First-principles data

PBEsol+DMFT gives triclinic K4 P2 Pd1 S8 [#2] a largest long-lived d-shell local moment in the paramagnetic state of 0.016 μ_B and a largest equal-time local magnetic moment of any d shell of 0.808 μ_B.
PBEsol+DMFT predicts that Mn_Nb in trigonal Al3 Nb1 Ru6 Ti2 [#164] (substituted fraction x = 1/4) has a largest long-lived d-shell local moment in the paramagnetic state of 2.938 μ_B and a largest equal-time local magnetic moment of any d shell of 3.247 μ_B.
PBEsol+DMFT predicts that Te_V^× in rhombohedral Te3 V2 [#167] (supercell of 30 atoms) has a largest long-lived d-shell local moment in the paramagnetic state of 2.328 μ_B and a largest equal-time local magnetic moment of any d shell of 2.753 μ_B.
PBEsol+DMFT gives Ta2Mo3CrN6 [C2/m] a largest long-lived d-shell local moment in the paramagnetic state of 0.477 μ_B, a largest equal-time local magnetic moment of any d shell of 1.813 μ_B and a quasiparticle mass enhancement factor m*/m_b of 1.260.
PBEsol+DMFT gives the (1 1 0) surface of cubic Al1 Ti2 W1 [#225] (4.5 Å thick layer) a largest long-lived d-shell local moment in the paramagnetic state of 0.308 μ_B, a largest equal-time local magnetic moment of any d shell of 1.641 μ_B and a quasiparticle mass enhancement factor m*/m_b of 1.207.
PBEsol+DMFT gives tetragonal Ag1 Cu1 In8 Ni2 [#89] a largest long-lived d-shell local moment in the paramagnetic state of 0.065 μ_B, a largest equal-time local magnetic moment of any d shell of 0.965 μ_B and a quasiparticle mass enhancement factor m*/m_b of 1.097.
PBEsol+DMFT predicts that tetragonal C1 Fe1 Y2 Zn1 [#123] has a largest long-lived d-shell local moment in the paramagnetic state of 0.352 μ_B and a largest equal-time local magnetic moment of any d shell of 1.823 μ_B.
PBEsol+DMFT gives the (0 1 0) surface of orthorhombic F4 Li1 V1 [#65] (10.0 Å thick layer) a largest long-lived d-shell local moment in the paramagnetic state of 1.968 μ_B and a largest equal-time local magnetic moment of any d shell of 2.085 μ_B.